1. non-crystalline SiO<sub>2</sub> with 4.1 surface OH groups per square nanometer, reaction O-H* + AlMe2(OiPr) → O-AlMe(OiPr)* + CH4 (AlMe2(OiPr) = isopropoxodimethylaluminium) at a full inhibitor layer of bis(dimethylamino)dimethylsilane (bound by SiMe2(NMe2)2 + H* → SiC4H12N* + C2H7N; 2.1 per nm²), 1.45 nm² cell, gas at 10 Pa: transition-state theory on ωB97M-V//r²SCAN+rVV10 (remark: not checked against measurements; one patch of a glass that a learned potential made; the slab has a lower form; with estimated vibrations) log10 of the net rate per site in s⁻¹, ignoring competing reactions (150 °C) -1.7, log10 of the net rate per site in s⁻¹, ignoring competing reactions (250 °C) -1.6, log10 of the net rate per site in s⁻¹, ignoring competing reactions (350 °C) -1.7
2. bare tungsten(110), reaction Hf(NO3)4 → HfN4O12* (with its ring open) at a full inhibitor layer of butanethiol (bound by BuSH → C4H9* + S* + ½ H2; 2.7 per nm²), 1.48 nm² cell, gas at 10 Pa: transition-state theory on optB88-vdW//r²SCAN+rVV10 (remark: not checked against measurements; a product has no bond to the surface, and might desorb; an upper limit; its electronic state is in doubt; other bonds change too; the adsorbed precursor is ionized, so this holds only at about one per cell; with estimated vibrations) log10 of the net rate per site in s⁻¹, ignoring competing reactions (150 °C) 4.1, log10 of the net rate per site in s⁻¹, ignoring competing reactions (250 °C) 4.0, log10 of the net rate per site in s⁻¹, ignoring competing reactions (350 °C) 4.0